Simulation summary

According to TASK, N on O's site near the interface of amorphous Al2O3 on amorphous In3GaZn2O8 (0.1 Å into the amorphous In3GaZn2O8 from interface 1, at a site bonded to 1 Al + 1 Ga + 1 In) (remark: one site in one model; a metastable level in HSE06; includes a wider rearrangement of the stack; not converged with the cell's size; an unsure charge correction; its depth differs with its charge; the same calculation in HSE06 missed its lab check) has a transition level above valence band of amorphous In3GaZn2O8 (+4/-1) of 1.06 eV. At the DFT (r2SCAN) level, an ordered alloy with nitrogen at a site fraction x = 1/16 on the silicon sublattice of Si [Fd3̄m] (charge-neutral Si₁₅N cell with R3m symmetry, sheared on the (111) plane in the [112̄] direction, remaining stresses relaxed to zero) (remark: the cell distorts with no load, and only one orientation of that was followed) shows a true shear stress (at 15.8% shear strain) of 5.31 GPa and a true shear stress (at 16.2% shear strain) of 5.32 GPa. According to rev-vdW-DF2//r2SCAN+rVV10, the ligand transfer F* + Si(CH3)3(NMe2) → NMe2* + SiF(CH3)3, which hands NMe2 to a top Hf atom (originally bonded to 6 F) on HfF₄(100) slab (surface area of 1.52 nm² per cell) (remark: r2SCAN+rVV10 missed its lab check on barriers; a lower path may exist) has an activation barrier (from the adsorbed state) of 1.37 eV, a transition-state energy (relative to the separated reactants) of -0.09 eV, a reverse barrier (from the adsorbed products) of 0.77 eV and an overall barrier (largest rise from any state to a later one, desorption included) of 1.37 eV. At the DLPNO-CCSD(T)/CBS//B3LYP-D4 plus ωB97M-V/SMD solvation level, the aqueous oxidation of the Si-B bond of SiH2(OH)-BH3⁻ (a cluster model of boron-doped silicon) by H2O2 with F⁻ (concerted oxidation pathway, 3 extra explicit waters, 1 mol L⁻¹ pre-associated etchant) (remark: this method missed its lab check; continuum solvation is poor at so high a charge) shows a Gibbs energy of the reactant complex relative to the separated reactants (25 °C) of 26.1 kJ/mol, a Gibbs energy of the transition state relative to the separated reactants (Si-O forms, B-O forms, Si-B breaks, O-O breaks and H transfer, 25 °C) of 133.8 kJ/mol and a Gibbs energy of the product complex relative to the separated reactants (25 °C) of -472.3 kJ/mol. According to harmonic transition-state theory on r2SCAN+rVV10//rev-vdW-DF2, the reaction Al(CH3)3* → Al(CH3)2* + CH3* on Al/Ni-terminated NiAl(110) precovered with 2.4 dmap per nm² (1.64 nm² cell, dmap: 1-dimethylamino-2-propoxide) (remark: the same calculation in rev-vdW-DF2 missed its lab check on clean surfaces' barriers; the layer has a lower arrangement that the search missed; the saddle has no imaginary mode on a rigid slab; any barrier to entering the layer is left out) has a log10 of the reaction probability per collision from the gas (300 °C, if the layer doesn't block it) of -4.2. At the DFT (r2SCAN) level, Zr substituting for Hf at the (101) twin boundary in monoclinic HfO₂ (replacing Hf 3.4 Å from the boundary plane, charge state of 0, 0.82 nm² of boundary per solute) (remark: not checked against measurements) shows a segregation energy from a substitutional site in bulk HfO2 (negative if bound) of -0.01 eV. According to DFT (r2SCAN), the aluminum nitride AlN [P6₃mc] (wurtzite-type, compressed along [21̄1̄0] with transverse and shear stresses relaxed to zero) (remark: past the first instability in r2SCAN) has a strain energy (at 14% compressive strain) of 301.1 meV/atom. At the HISS level, a Zr vacancy (V_Zr) in zircon (ZrSiO₄) (spin magnetic moments of 1 and 0 μB in charge states +1 and 0, respectively) (remark: this method missed its lab check) shows a transition level above valence band (+1/0) of 1.75 eV and a transition level below conduction band (+1/0) of 5.67 eV. At the ωB97M-V/SMD//B3LYP-D4 level, the water-induced splitting of the Si–N linkage of SiF₃-NHSi(NH₂)₃ (a molecular model of silicon nitride) in aqueous media (3 additional explicit water molecules, pure water, associative mechanism) (remark: this method missed its lab check; the change with temperature is unreliable; ωB97M-V's Si-N barriers are far below those from measured etch rates) shows a Gibbs energy barrier at 80 °C (largest rise from the reactants or any minimum reached first) of 58.1 kJ/mol, a log10 of the Eyring rate per bond in s⁻¹ (80 °C, in pure water) of 4.3, a Gibbs energy barrier at 160 °C (largest rise from the reactants or any minimum reached first) of 60.9 kJ/mol and a log10 of the Eyring rate per bond in s⁻¹ (160 °C, in pure water) of 5.6. According to r2SCAN+rVV10//rev-vdW-DF2, the reaction AlF3* → AlF2* + F* on Al-terminated Ni2Al3(10-11) (remark: this method puts whole depositions too far uphill) has a reaction energy (each species adsorbed separately) of 0.47 eV. According to HSE06 ΔSCF on r2SCAN geometries, an O atom (of a hydroxyl; neighbours Zn at 1.99 Å (which has 4 O), Zn at 2.14 Å (5 O), In at 2.39 Å (6 O); H at 0.975 Å; 0.97 Å from the defect) at interstitial H (charge -1; as a hydroxyl; nearest metals Zn at 2.4 Å, In at 2.5 Å, Zn at 2.6 Å, In at 2.7 Å and Zn at 2.7 Å) in amorphous indium zinc oxide with an atomic In:Zn ratio of 1:2 (remark: a learned potential made the glass; it may ionize in a larger cell; metals trap two of the electrons, and in HSE06 such forms are almost never as stable as charge +1; without the cell's charged background, about 0.2 eV higher per unit of positive charge) has a core-level O 1s binding-energy shift (relative to its element's mean in the defect-free film) of 1.39 eV. According to HSE06 ΔSCF on r2SCAN+rVV10 geometries, a W atom (in F4W; bonded to 4 F, and to 2 N of the surface) of reacted WF6 (split into F4W (on N) and 2 × F (on Si)) on bare β-Si3N4(10-10) (coverage 0.76 per nm²) (remark: its lab check passed, but had no case like this; its calibration, in a metal, may not carry over; other products may be lower; less sure, as electrons probably drifted into a level that the hole pulls down; less sure for a transition metal in a compound) has a core-level W 4f7/2 binding energy (from the vacuum level of the adsorbate-free surface, calibrated to one measured line) of 42.35 eV. At the DFT (r2SCAN) level, an O vacancy near the interface of Al2SiO5 on GaN(0001) (5.0 Å into the amorphous Al2SiO5 from interface 1, the Ga face, (0001), of GaN against Al2SiO5, at a site bonded to 2 Al + 1 Si) (remark: one site in one model; not converged with the cell's size; a lower structure may be missing; the same calculation in HSE06 missed its lab check) shows a transition level above valence band of GaN (+2/0) of 2.13 eV. According to DFT (r2SCAN), t-phase HfO₂ (P42/nmc) with 6.25% Sr (cation-site basis) and 3.12% compensating O vacancies (O-site basis) (epitaxially strained to the (111) plane of the polar phase at -2% biaxial strain, in its own lowest-energy orientation, single Hf₃₀Sr₂O₆₂ SQS) (remark: the same calculation in r2SCAN+rVV10 missed its lab check; the tetragonal cell is distorted, and is tetragonal only on average) has an energy relative to the polar Pca21 film of -32.7 meV per formula unit. According to harmonic transition-state theory on RPBE//rev-vdW-DF2, the surface reaction MoO₂Cl₂_ad → MoO₂Cl_ad + Cl_ad on Si-terminated Mo₃Si(110) in the presence of 5.9 coadsorbed I per nm² (in-plane cell area 1.35 nm²) (remark: the barrier may be far too high, as the path may not begin at the reactant's lowest pose; the layer rearranges into a higher form than its reference, and a lower one may exist; may be too fast, as any rise to the separated fragments isn't counted) has a log10 of the reaction probability per collision from the gas (300 °C, if the layer doesn't block it) of -31.9. According to rev-vdW-DF2, gaseous CuC2F3O2, the monomer of Cu4(O2CCF3)4 (derived from the crystal (space group P21/c, 4 formula units per primitive cell), ordered approximation to a disordered crystal) has a dipole moment of 4.63 D.